Calculated properties

Formula	Space group	Case	Theory	dNN(Al–S) at q = +3 [angstrom]
3R-MoS2	No. 160	Al_i defect	hybrid DFT (HSE06)	2.38